Calculated properties

Calculations on the Sn_Sb defect (site 1 of 2) in GeSb₂S₄ (R3m) (on 1 of 8 sublattice sites) with rev-vdW-DF2 yield an a-axis length of 3.847 Å, a c-axis lattice parameter of 37.77 Å, an average nearest-neighbor distance at the 6-coordinate dopant site of 2.839 Å and a lattice volume change on a per-atom basis of -0.624 %. With r2SCAN meta-GGA, we obtain for the Pd_Ag defect in fcc Ag (12.5% Pd doping) an a-axis length of 4.075 Å, an average nearest-neighbor distance at the 12-coordinate dopant site of 2.881 Å and a lattice volume change on a per-atom basis of -2.091 %.